Simulation summary

CuAu-ordered GaInP2, Ga vacancy defect by hybrid DFT (HSE06) -> (+3/+1) charge transition level above the VBM 0.13 eV, (+3/+1) charge transition level below the CBM 1.64 eV, (+1/-3) charge transition level above the VBM 1.12 eV, (+1/-3) charge transition level below the CBM 0.64 eV
Ga4As3P in P-43m, No. 215, As vacancy defect by hybrid DFT (HSE06) -> (+3/+1) charge transition level above the VBM 0.13 eV, (+3/+1) charge transition level below the CBM 1.54 eV, (+1/-1) charge transition level above the VBM 0.80 eV, (+1/-1) charge transition level below the CBM 0.88 eV
diamond (C), substitutional O atom complexed with a substitutional S atom by DFT (r2SCAN) (remark: O_C–S_C(0) has rearranged away from the named sites) -> (+1/0) charge transition level above the VBM 1.23 eV
W2Zn2SrBa3O12 in R3m, No. 160, W vacancy defect, Wyck. 3a, frac. coords. 0 0 0.87 by r²SCAN with HSE06 band edges -> (-2/-6) charge transition level above the VBM 2.47 eV, (-2/-6) charge transition level below the CBM 2.02 eV